Computed values

r2SCAN meta-GGA run on NaLaOSe (R3m), (11-20) surface, 8.0 Å film finished: valence band maximum below the vacuum level = 4.8 eV
HSE06 hybrid DFT run on GeO4Sn (Cmmm), (010) face, 6.6 Å film finished: valence band maximum below the vacuum level = 8.9 eV
HSE06 hybrid DFT run on IK, film with its surfaces parallel to the (001) planes, about 10 Å thick, with Rb for the outermost K finished: valence band maximum below the vacuum level = 6.2 eV
GGA-PBEsol run on Cd4HgTe5 (I-4), (100) face, 20.5 Å film finished: valence band maximum below the vacuum level = 5.1 eV
HSE06@PBE run on polar orthorhombic O2Zr, (010) face, 10.2 Å film finished: valence band maximum below the vacuum level = 8.2 eV
GGA-PBE run on AlAs, film with its surfaces parallel to the (10-10) planes, about 14 Å thick, with Sb for the outermost As finished: valence band maximum below the vacuum level = 4.2 eV
rSCAN run on GaAlP2 (P3m1), (11-20) surface, 5.8 Å film finished: valence band maximum below the vacuum level = 6.0 eV
PW91 run on Mo3SeTe5, ultrathin sheet (remark: doubtful) finished: valence band maximum below the vacuum level = 4.9 eV
GGA-PBE run on GaAl2PAs2 (Imm2), (010) surface, 12.0 Å film finished: valence band maximum below the vacuum level = 5.3 eV
GGA-PBE run on Bi2O2Te (I4/mmm), (101) face, 7.7 Å film finished: valence band maximum below the vacuum level = 4.2 eV
r2SCAN+D3(BJ) run on SSe3Sn2 (Cm), ultrathin sheet, 3 layers (remark: doubtful) finished: valence band maximum below the vacuum level = 6.2 eV
GGA-PBEsol run on GeSb2SeTe3, neutral Se-site vacancy (VSe) in a sheet, 28-atom cell (remark: doubtful) finished: valence band maximum below the vacuum level = 4.2 eV
GGA-PBEsol run on As2In3Sb (I-4m2), (100) face, 4.4 Å film finished: valence band maximum below the vacuum level = 4.9 eV
GGA-PBEsol run on HfTiO4 (P2/c), (001) surface, 10.2 Å film finished: valence band maximum below the vacuum level = 6.1 eV
GGA-PBEsol run on BaBiLi (P-6m2), (11-20) face, 12.1 Å film finished: valence band maximum below the vacuum level = 3.0 eV
RPBE run on cubic Mg2Si, (111) face, 7.3 Å film finished: valence band maximum below the vacuum level = 3.3 eV
GGA-PBE run on GaInTe2, ultrathin sheet finished: valence band maximum below the vacuum level = 5.3 eV
vdW-DF2 run on wurtzite BN, (10-10) face, 4.4 Å film finished: valence band maximum below the vacuum level = 6.0 eV
r2SCAN+D3(BJ) run on skippenite (Bi2Se2Te) (R-3m), ultrathin sheet, 3 layers finished: valence band maximum below the vacuum level = 5.8 eV
r2SCAN+D3(BJ) run on Hf3S6Se2Sn (C2/m), ultrathin sheet, 1 layer finished: valence band maximum below the vacuum level = 6.6 eV
DFT-LDA run on Al2PAs (P3m1), (11-20) surface, 3.9 Å film finished: valence band maximum below the vacuum level = 6.0 eV
revPBE run on rock salt MgSe (Fm-3m), (001) face, 16.3 Å film finished: valence band maximum below the vacuum level = 5.2 eV
PBE+D3(BJ) run on α-OSn (P4/nmm), ultrathin sheet, 3 layers finished: valence band maximum below the vacuum level = 4.3 eV; vs measured: OSn (P4/nmm): ionisation energy = 4.65 eV (film, p-type, measured in air, photoelectron spectroscopy in air)
r2SCAN meta-GGA run on As2B3Sb (P3m1), (11-20) face, 3.5 Å film finished: valence band maximum below the vacuum level = 5.4 eV
HSE06@PBE run on 3C-CSi, (110) face, 12.4 Å film, hydrogen-capped finished: valence band maximum below the vacuum level = 5.7 eV
DFT-LDA run on rock salt BrCs (Fm-3m), (001) face, 10.8 Å film finished: valence band maximum below the vacuum level = 5.7 eV; vs measured: BrCs (Pm-3m): ionisation energy = 7.29 eV (photoelectric threshold)
GGA-PBEsol run on BiNbTe4 (Imma), (110) face, 5.7 Å film finished: valence band maximum below the vacuum level = 4.6 eV
PBE+D3(BJ) run on rutile SnO2 (P42/mnm), (100) surface, 4.8 Å film finished: valence band maximum below the vacuum level = 8.0 eV; vs measured: SnO2 (P42/mnm): ionisation energy = 7.9 eV (valence band maximum relative to vacuum)
HSE06@PBE run on AlAsInSb (P2221), (110) face, 13.1 Å film finished: valence band maximum below the vacuum level = 5.2 eV
GGA-PBE run on YNbO4 (P2/c), (001) surface, 10.6 Å film finished: valence band maximum below the vacuum level = 7.2 eV
PBE+D3(BJ) run on Cd2ZnSe3 (I-4m2), (100) surface, 6.4 Å film finished: valence band maximum below the vacuum level = 5.6 eV
HSE06@PBE run on SiGe (C2/c), (001) surface, 5.6 Å film, hydrogen-capped finished: valence band maximum below the vacuum level = 5.7 eV